Ag in Fm-3m, (311) surface, 9.8 Å film; DFT-LDA; D(E) averaged from about 0.2 eV below to about 0.2 eV above E_F: 0.283 states/eV per atom